Simulation summary

Calculations on a top Ti atom (originally bonded to 5 O) carrying 4 OiPr (the surface has 4 H on its O atoms) on bare rutile TiO2(110) (1.15 nm² cell) with r2SCAN+rVV10 (remark: a state may be metastable; crowded by its periodic images; sensitive to the slab's thickness) yield a Bader partial charge on the titanium atom of 2.29 e, a total net charge on the ligands (Bader) of -2.15 e, a displacement of the Ti atom toward the vacuum of 3.22 Å, a bond length from the Ti atom to its nearest bonded surface atom of 1.91 Å and a number of surface bonds retained by the Ti atom of 1.